Computed values

- 2H-WS₂ (P6₃/mmc), La substitutional on W, 1 out of 8: r2SCAN+D3(BJ) (remark: doubtful: the moment doesn't fit the electron count, so bands are partly filled on this k-mesh) calculated highest occupied to lowest unoccupied eigenvalue gap 0.000 eV